Compound, Space group, Functional, E_f [eV per atom]
InSc2N3, No. 12, PET-OMat-S (machine-learned potential), -1.20
InGaAlAsSb2, C222, MACE-MPA-0 (machine-learned potential), 0.04